formula; space group; system; method; remark; result
C2H6_ads on copper (111); -; -; rev-vdW-DF2; this method missed its lab check; "adsorption energy (negative if bound) -0.20 eV; formation energy (against CH4(g) and H2(g)) 0.51 eV"
Rh; Fm-3m; under a constant hydrostatic pressure of 4 GPa, in tension along [100], other stresses relaxed, stress and strain counted from the hydrostatic state; RPBE; past the first instability in r2SCAN; "true tensile stress (at 12.5% tensile strain) 28.3 GPa; true tensile stress (at 15% tensile strain) 30.3 GPa; true tensile stress (at 17.5% tensile strain) 31.6 GPa; true tensile stress (at 20% tensile strain) 32.6 GPa; true tensile stress (at 22.5% tensile strain) 33.6 GPa; true tensile stress (at 25% tensile strain) 34.4 GPa"
CoSi2; Fm-3m; vacancy-assisted tungsten migration, substitutional on the Co site, paired with V_Co; r²SCAN; -; "Bader charge of W (at the transition state) 0.22 e; magnetic moment of W (at the transition state) 0.03 μB; relaxation volume (at the transition state) 13.0 Å³; shortest W-Si distance (at the transition state) 2.41 Å; shortest W-Co distance (at the transition state) 2.69 Å"
rutile TiO2 with 1 Sr for Ti and 2 Ta for Ti in 8 formula units; -; lowest arrangement found, stress-free, space group Cm, the ideal rutile cell's axes a ≤ b, single domain at 0 K and fixed strain; PBEsol; "the same calculation in r2SCAN+rVV10 missed its lab check; the cell is polar, so this may be a frozen ferroelectric's response; undoped rutile TiO2 comes out much too soft"; "permittivity between fields of ±1 MV/cm (along c) 35.0; polarization induced by 1 MV/cm (along c, in the stiffer sense) 2.98 μC/cm²; energy density stored at 1 MV/cm (along c, in the stiffer sense) 1.48 J/cm³; polarization induced by 1 MV/cm (along c, in the softer sense) 3.04 μC/cm²; energy density stored at 1 MV/cm (along c, in the softer sense) 1.52 J/cm³"
anatase TiO2:Sc (2 Sc replacing Ti, 1 O vacancy, 12-formula-unit cell); -; lowest in energy of the arrangements tried, relaxed to σij = 0, P1 space group, ideal anatase frame with a ≤ b, one domain, fixed-strain response at 0 K; r2SCAN+rVV10 with PBEsol's Born charges and ε∞; "this method missed its lab check; the cell is polar, so this may be a frozen ferroelectric's response"; "lowest principal static permittivity 21.0; middle principal static permittivity 38.6; highest principal static permittivity 44.6"
amorphous HfO2 film surface with an areal OH density of 6.7/nm²; -; "reaction MoCl5 → MoCl4* + Cl* at a full inhibitor layer of 3-hexyne (bound by hexyne + H* → C6H11*; 2.5 per nm²), 1.19 nm² slab cell, gas phase at 10 Pa"; transition-state theory on optB88-vdW//r2SCAN+rVV10; "not checked against measurements; an unconfirmed saddle; includes a rearrangement of the surface; one patch of a glass that a learned potential made; the adsorbed precursor is ionized, so this holds only at about one per cell; with estimated vibrations"; log10 of the rate constant of the reaction from the adsorbed state in s⁻¹ (400 °C) 3.4
gaseous CuO⁻; -; singlet, anion of: copper monoxide; ωB97X-D3(BJ); -; Cu-O distance 1.688 Å
hexagonal wurtzite Al0.67Sc0.33N with a cation-site Be fraction of 4.17% and an anion-site O fraction of 4.17%; -; fully relaxed, single Al30Sc16Be2N46O2 SQS, single domain; PBEsol; the same calculation in r2SCAN+rVV10 missed its lab check; "piezoelectric constant d33 30.7 pm/V; piezoelectric constant d31 -10.7 pm/V; piezoelectric constant d15 -2.3 pm/V; piezoelectric constant d33,f of a clamped film (along c) 15.83 pm/V"
fluorinated In2O3(111) surface of the bixbyite phase at a F coverage of 3.4 nm⁻²; -; reaction In* + F* + HBr(g) → InBr* + HF(g) at a top In atom (originally bonded to 3 O and 3 F), surface area of 1.78 nm² per cell; ωB97M-V//r2SCAN+rVV10; not checked against measurements; reaction energy of the ligand's uptake -0.60 eV
amorphous InGaZnO_x (In/Ga/Zn molar ratio 3/1/1); -; Ga atom (bonded to 4 O at 1.84 to 1.90 Å), quenched structure 4, no defects; r2SCAN with semicore states; "such values missed their lab check; a learned potential made the glass"; quadrupole coupling C_Q of ⁷¹Ga -15.8 MHz
quartz (SiO2); P3221; hydrogen–arsenic complex (H_i–As_Si), M_tot = 0 μ_B at q = 0, M_tot = 1 μ_B at q = -1; r²SCAN; "it has rearranged away from the named sites; one charge is never the lowest (negative U); one vibration describes it poorly; from an extrapolated curve; such values missed their lab check"; Huang Rhys factor (charge -1, from the geometry of charge 0) 110
β-Si3N4(0001) with 6.0 NH2 and 6.0 NH per nm²; -; "band of the bend of NH bonded to two Si (the 4th highest in wavenumber of 4 such; one mode per cell) at the reacting site after the step N-H* + Si(nPr)Cl3 → N-Si(nPr)Cl2* + HCl, 1.5 nm² cell"; rev-vdW-DF2; "such values missed their lab check in r2SCAN+rVV10; the product may have lower forms"; harmonic wavenumber 937 cm-1
CH4 adsorbed on Mo(111); -; -; rev-vdW-DF2; this method missed its lab check; adsorption energy (negative if bound) -0.18 eV
wurtzite Al0.83Sc0.17N containing 2.08 at.% indium relative to total cations; -; stress-free, Al39Sc8InN48 SQS supercell, one configuration; r2SCAN+rVV10; this method missed its lab check; "optical permittivity perpendicular to c 4.64; optical permittivity along c 4.85"
amorphous In-Ga-Zn oxide (In:Ga:Zn = 1:3:6); -; "O atom (bonded to 2 Ga and 2 Zn; 2.51 Å from the defect) at an O vacancy (charge +2; the missing O was bonded to 1 Ga and 2 Zn; nearest metals Zn at 1.9 Å, Ga at 2.4 Å, Zn at 2.5 Å, Ga at 2.8 Å and Zn at 3.6 Å)"; r²SCAN; "not checked against measurements; a learned potential made the glass; without the cell's charged background, about 0.2 eV higher per unit of positive charge; with the core hole its sign may differ"; "initial-state O 1s binding-energy shift (relative to its element's mean in the defect-free film) 0.85 eV; initial-state O 1s binding-energy shift (relative to the same atom without the defect) 0.30 eV"
bare α-Al2O3(0001); -; intact adsorbed MoOCl4, coverage 0.73 per nm²; r2SCAN on r2SCAN+rVV10 geometries; "partly dissociated, with a bond stretched by over 18%; a bond of the surface opens"; shift of the vacuum level by the adsorbate (relative to the adsorbate-free surface) 0.40 eV
gaseous GeFBr3; -; name: tribromofluorogermane; r2SCAN-D4//ωB97X-D3(BJ); this method's mean absolute error is over its lab check's limit; vertical ionization energy 10.47 eV
amorphous InGaZnO4 of low density (5.53 g/cm³); -; "O atom (bonded to 2 In and 2 Ga; 2.80 Å from the defect) at an O vacancy holding one H (charge +1; as H on metal; the missing O was bonded to 3 In and 1 Ga; nearest metals Ga at 1.9 Å, In at 2.2 Å, In at 2.4 Å, In at 2.6 Å and Zn at 3.3 Å)"; r²SCAN; "not checked against measurements; a learned potential made the glass; includes a lasting rearrangement of the glass; without the cell's charged background, about 0.2 eV higher per unit of positive charge; with the core hole its sign may differ"; "initial-state O 1s binding-energy shift (relative to its element's mean in the defect-free film) 0.54 eV; initial-state O 1s binding-energy shift (relative to the same atom without the defect) 0.17 eV"
a-SiCN:H (39 at.% H, Si36N22C28H54); -; reaction Si-C + NH3 → Si-NH2 + H-C of one molecule with one Si-C bond, one bond chosen for a low TS, 1.92 Å long, coordination 2 N + 2 C at the attacked Si and 1 H + 3 Si at the leaving C, angles to the bond at that C 93°, 102°, 146°; PBE0-D3(BJ) on r2SCAN+rVV10 geometries; the glass is a bond-switching model; "calculated gap of the cell at Γ (before the molecule comes) 5.49 eV; calculated gap of the cell at Γ (with the molecule beside it, before it reacts) 5.46 eV; calculated gap of the cell at Γ (at the transition state) 4.99 eV; calculated gap of the cell at Γ (in the product) 5.46 eV"
unsupported (110) slab of rutile SnO2 (space group P42/mnm) containing 4 cation layers; -; clean surface; one-shot HSE06 on r2SCAN+rVV10 orbitals and geometries; "this method missed its lab check; the k-mesh can miss a band edge"; ionisation energy (from the bulk band edge, mean of both faces) 9.19 eV
wurtzite ZnO with 16.7% Li and 16.7% Sc on the cation sublattice; -; stress-free, Zn32Li8Sc8O48 SQS supercell, one configuration; r2SCAN+rVV10; not checked against measurements; electromechanical coupling kt² 25.5 %
bare NiSi(010), in the setting Pnma, whose b is the shortest axis; -; "surface Ni atom (bonded to 4 Si, and to 2 C of the adsorbate; 0.2 Å above the adsorbate-free surface's top heavy atom) beside reacted MgCp2 (split into C5H5Mg (on Ni) and C5H5 (on Ni and Si)), coverage 0.89 per nm²"; r2SCAN ΔSCF on r2SCAN+rVV10 geometries; "its lab check passed, but had no case like this; the thin slab distorts; the surface is metastable, as it has a lower form; its calibration, in a metal, may not carry over; other products may be lower"; core-level Ni 2p3/2 binding energy (from the Fermi level, calibrated to one measured line) 853.11 eV
rutile-type IrO2; -; -; HSE06; "not checked against measurements; this method has a lower state, which isn't used"; "ballistic conductance per area (across the (001) plane) 0.485 ×10¹⁵ S/m²; ballistic conductance per area (across the (100) plane) 0.688 ×10¹⁵ S/m²; ballistic conductance per area (across the (110) plane) 0.653 ×10¹⁵ S/m²; ballistic conductance per area (across the (101) plane) 0.555 ×10¹⁵ S/m²; ballistic conductance per area (across the (111) plane) 0.594 ×10¹⁵ S/m²; ballistic conductance per area (mean over all planes) 0.618 ×10¹⁵ S/m²"
amorphous InGaZnO_x (In/Ga/Zn molar ratio 4/2/3); -; O atom (neighbours Zn at 1.86 Å (which has 4 O), Zn at 1.94 Å (4 O), In at 2.06 Å (4 O)), no defects, quench #3, broadening = 1 eV, energy calibrated to expt. ZnO peak; r2SCAN with half a core hole; "not checked against measurements; a learned potential made the glass"; "peak cross-section of the O K-edge absorption (1st of 3 peaks) 0.76 Mb; peak cross-section of the O K-edge absorption (2nd of 3 peaks) 1.45 Mb; peak cross-section of the O K-edge absorption (3rd of 3 peaks) 0.54 Mb"